compound & space group & case & functional & remark & result \\
\hline
K2CaPbBr6 & #225 & - & vdW-DF-cx & - & hole effective mass mh* harmonically averaged over directions 1.127 m_0 \\
GeC (germanium carbide) & #160 & at the lattice parameters of SiC & LAK & - & hole effective mass mh* harmonically averaged over directions 0.445 m_0 \\
BaSr2MgAs2O & #107 & at the lattice parameters of BaSr2MgSb2O & DFT-r2SCAN & doubtful & hole effective mass mh* harmonically averaged over directions 0.473 m_0 \\
C6H6F8O6 & #15 & at 2 gigapascals & r2SCAN+D3(BJ) & doubtful & hole effective mass mh* harmonically averaged over directions 1.941 m_0 \\
Te2AsPCl2 & #8 & - & r2SCAN+D3(BJ) & - & hole effective mass mh* harmonically averaged over directions 0.704 m_0; Voigt–Reuss–Hill shear modulus 16.49 GPa; E_Hill 39.52 GPa; polycrystalline Poisson's ratio ν (Hill average) 0.199 \\
alpha-trilithium nitride & - & biaxial ε∥ = +2.4%, (0001) plane & TASK & - & hole effective mass mh* harmonically averaged over directions 1.492 m_0 \\
Hf2ZrS4Se2 & #164 & - & r2SCAN+D3(BJ) & - & hole effective mass mh* harmonically averaged over directions 0.274 m_0 \\
ScAlBr6 & #225 & at the lattice parameters of ScGaBr6 & DFT-HSE06 & doubtful & hole effective mass mh* harmonically averaged over directions 1.005 m_0 \\
AuBr3 (auric bromide) & #14 & - & DFT (LDA) & doubtful & hole effective mass mh* harmonically averaged over directions 2.563 m_0 \\
InAlS2 & #62 & - & r2SCAN+rVV10 & - & hole effective mass mh* harmonically averaged over directions 0.440 m_0; energy per atom referenced to the I4/mcm structure 132.6 meV/atom \\
LaPS & #62 & - & DFT-r2SCAN & - & hole effective mass mh* harmonically averaged over directions 2.043 m_0 \\
thortveitite (Sc2Si2O7) & C2/m & at 5 GPa & HLE17 & - & hole effective mass mh* harmonically averaged over directions 3.644 m_0 \\
cubic pyrochlore calcium pyrotantalate & - & +0.8% strain applied along the [111] axis & DFT-r2SCAN & - & hole effective mass mh* harmonically averaged over directions 1.708 m_0; E_strain 0.651 meV/atom; σ (uniaxial, tension positive) 2.269 GPa \\
SiH4 (silicon tetrahydride) & #217 & - & r2SCAN+rVV10 & - & hole effective mass mh* harmonically averaged over directions 1.253 m_0 \\
C5FeO5 & C2/c & - & rVV10 & doubtful & hole effective mass mh* harmonically averaged over directions 5.862 m_0 \\
Lu2CCl2 & R-3m & at 3 GPa & TASK & doubtful & hole effective mass mh* harmonically averaged over directions 1.014 m_0 \\
N (elemental nitrogen) & #194 & - & TASK & doubtful & hole effective mass mh* harmonically averaged over directions 3.559 m_0 \\
Ag3PS4 (silver orthothiophosphate) & #31 & - & DFT-r2SCAN & - & hole effective mass mh* harmonically averaged over directions 0.972 m_0 \\
C16H22Se8 & #2 & - & r2SCAN+D3(BJ) & - & hole effective mass mh* harmonically averaged over directions 2.966 m_0; Voigt–Reuss–Hill shear modulus 2.91 GPa; E_Hill 7.80 GPa; polycrystalline Poisson's ratio ν (Hill average) 0.342 \\
W2HfS5Te & #8 & - & HLE17 & doubtful & hole effective mass mh* harmonically averaged over directions 3.394 m_0 \\
Ga4Si3GeO14 & #166 & - & DFT-r2SCAN & - & hole effective mass mh* harmonically averaged over directions 1.657 m_0; median optical transition energy E_med 10.93 eV \\
CS2 (carbon bisulfide) & #64 & at 3 gigapascals & DFT-r2SCAN & - & hole effective mass mh* harmonically averaged over directions 0.805 m_0 \\
TlNO2 (thallous nitrite) & #152 & biaxial ε∥ = +2.4%, (0001) plane & optB88-vdW & doubtful & hole effective mass mh* harmonically averaged over directions 5.234 m_0 \\
Cs2PbHgCl6 & Fm-3m & -3.6% uniaxial strain along [111] & MS2 & - & hole effective mass mh* harmonically averaged over directions 0.479 m_0 \\